Computed values

r2SCAN+rVV10 predicts that an inhibitor layer of benzoic acid (bound by PhCOOH → C7H5O2* + ½ H2) on clean tungsten (110) surface (surface cell area 1.48 nm²) (remark: this method missed its lab check on layers' densities and losses) has a saturation coverage (until sites run out or further molecules gain over 2.0 eV less than the first) of 2.0 molecules per nm².

r2SCAN-D4//PBE0-D3(BJ) gives the gas-phase reaction Co(CO)2(NO)(CNMe) → Co(CO)2(NO) + CNMe (CNMe: methyl isocyanide) (remark: this method missed its lab check; the functionals disagree widely; the program warned about an electronic state) a bond dissociation enthalpy at 298 K of 197.1 kJ/mol.

HSE06-D3//r2SCAN+rVV10 gives adsorbed SF6 on clean AlN(10-10) (coverage 1.08 per nm², reacted: split into SF3 (on N) and 3 × F (on Al), 3 S-F bonds opened) (remark: not checked against measurements; other products may be lower) a reactive adsorption energy from the gas (negative if exothermic) of -5.40 eV.

HSE06 (relaxed in HSE06) gives self-trapped holes (a peroxide at charge +2) in amorphous In-Ga-Zn oxide (In:Ga:Zn = 2:1:2) (on atoms within a few Å of an O site at the top of the valence band, originally bonded to Ga at 1.90 Å, Zn at 1.94 Å, Zn at 2.04 Å, In at 2.11 Å, Fermi level at the conduction band minimum, against the perfect film) (remark: a learned potential made the glass; not checked against measurements, and a related check on crystals missed; one site in one model; includes a lasting rearrangement of the glass) a formation energy (charge +2) of 3.23 eV and a formation energy (charge +1) of 1.86 eV.

LAK + Boltzmann transport with a constant mean free path predicts that Cu3Au-type PtCu3 (geometry optimized at the r²SCAN level) (remark: the same calculation in r2SCAN missed its lab check; the mean Hall coefficient's sign depends on the scattering that is assumed) has an ordinary weak-field Hall coefficient at 295 K (negative if electron-like) of 0.563 ×10⁻¹⁰ m³/C.

r2SCAN+rVV10 on r2SCAN geometries gives the recoil ejection of Cu from the surface of bare Cu(111) (kick along the outward normal to the Cu atom, which has 9 Cu-Cu bonds to the surface and is outermost, 0.66 nm² cell at 0 K) (remark: the same calculation in r2SCAN missed its lab check on differences between elements' cohesive energies) a frozen-atom removal energy (to take neutral Cu far away with every atom frozen) of 4.95 eV.

one-shot HSE06 on r2SCAN+rVV10 orbitals and geometries predicts that a t-ZrO2 (112) slab in vacuum (P42/nmc, 8 cation layers) (Miller indices based on a 3.6 × 3.6 × 5.2 Å unit cell, each surface carrying 1 extra O in peroxide form per 37 Å² cell) (remark: not checked against measurements) has a surface energy (mean of both faces, relative to the crystal and free O2 at 0 K) of 1.44 J/m², an energy relative to the bulk monoclinic (P21/c) phase and free O2 at 0 K of 511.9 meV per cation, an energy of the crystal that it was cut from relative to the bulk monoclinic (P21/c) phase of 96.6 meV per cation, an energy change from the bare film (per O added as a peroxide, taking up O2, negative if favorable) of -0.383 eV and a change in ionisation energy from the bare film (from the bulk band edge, mean of both faces) of 1.20 eV.

PBEsol gives polar orthorhombic (Pca21) Hf0.5Zr0.5O2 with Lu on 6.25% of the cation sites and compensating vacancies on 1.56% of the O sites (stress-free, one quasi-random Hf15Zr15Lu2O63 cell) (remark: not checked against measurements) a Hill bulk modulus of 210 GPa and a Hill shear modulus of 101 GPa.

LAK on r2SCAN geometries predicts that an O atom (bonded to 2 In and 2 Ga; 3.03 Å from the defect) at an O vacancy holding one H (charge -1; as H on metal; the missing O was bonded to 2 In and 1 Ga; nearest metals Ga at 1.7 Å, In at 2.1 Å, Zn at 2.7 Å, In at 3.4 Å and Zn at 3.5 Å) in amorphous In-Ga-Zn-O (In:Ga:Zn = 4:2:3) (remark: such values missed their lab check; a learned potential made the glass; it may ionize in a larger cell; metals trap two of the electrons, and in HSE06 such forms are almost never as stable as charge +1; includes a lasting rearrangement of the glass) has a quadrupole coupling C_Q of ¹⁷O of 4.37 MHz.

ωB97M-V//ωB97X-D3(BJ) predicts that the gas-phase bond fission of SnCl3(OH) yielding SnCl2(OH) + Cl (remark: not checked against measurements) has a bond dissociation energy at 0 K of 3.60 eV.

LAK on r2SCAN geometries gives a Ga atom (bonded to 5 O; to 4 O without the defect; 3.10 Å from the defect) at interstitial H (charge -1; as a hydroxyl; nearest metals Ga at 2.3 Å, Ga at 2.6 Å, In at 2.9 Å, Ga at 2.9 Å and Zn at 3.0 Å) in InGaZnO4 quenched into the amorphous state at 270 K ps⁻¹ (remark: such values missed their lab check; a learned potential made the glass; metals trap two of the electrons, and in HSE06 such forms are almost never as stable as charge +1; includes a lasting rearrangement of the glass) a quadrupole coupling C_Q of ⁷¹Ga of -26.8 MHz.

LAK on r2SCAN geometries gives ZnO:F (P6₃mc) with [F] = 8.8×10²⁰ cm⁻³ (2.08% of O sites) (without spin-orbit coupling, periodic arrangement of neutral dopant atoms, undoped bulk r2SCAN cell dimensions) (remark: not checked against measurements) a Fermi level above the conduction band edge (undoped host with as many electrons in jellium) of 1.026 eV.

r2SCAN+rVV10 gives one Xe atom in amorphous hydrogenated carbon (a-C:H) containing 36 at.% hydrogen (C96H54 model) (site of lowest insertion energy in one supercell, nearest atom of the unperturbed glass 2.94 Å from its center, tightest contact Xe–H 2.96 Å) (remark: not checked against measurements; the glass is a bond-switching model) a solution energy (from the free gas, negative if bound) of -0.46 eV and a zero-point correction to the solution energy of 0.01 eV.

PBEsol gives adsorbed atomic C on the (110) surface of Mo (space group Im-3m) (unreconstructed, with the step along [1-11], on the vicinal (5 4 -1) surface with terraces 11.5 Å wide, one C per 8.1 Å of step, with C in the terrace's middle, bonded to 4 Mo of the terrace) a height above the unrelaxed terrace of 0.35 Å and a shortest C-Mo distance of 1.97 Å.

harmonic transition-state theory on optB88-vdW//rev-vdW-DF2 gives SiH2Cl2(ads) → SiHCl2(ads) + H(ads) on C54 TiSi2(111) (Si termination, N(CH3)2 precoverage 3.7 nm⁻²) (supercell area of 1.36 nm²) (remark: the same calculation in rev-vdW-DF2 missed its lab check on clean surfaces' barriers; the layer rearranges into a higher form than its reference, and a lower one may exist) a log10 of the backward rate constant in s⁻¹ (300 °C, per site at unit coverages) of 5.4 and a log10 of the reaction probability per collision from the gas (300 °C, if the layer doesn't block it) of -4.0.

RPBE//r2SCAN+rVV10 predicts that the reaction Hf(OCH3)2* + F* + CH3OH(g) → Hf(OCH3)3* + HF(g) at a top Hf atom (originally bonded to already come out onto the surface, 6.3 Å from its site, and has 6 F) on F-covered monoclinic HfO2(-111), 18.3 F atoms/nm² (reconstructed surface, 1.31 nm² cell) (remark: not checked against measurements; includes a rearrangement of the surface; the surface has many rebuilt forms, and lower ones may exist; the surface is metastable, as it has a lower form) has a reaction energy of the ligand's uptake of 0.44 eV.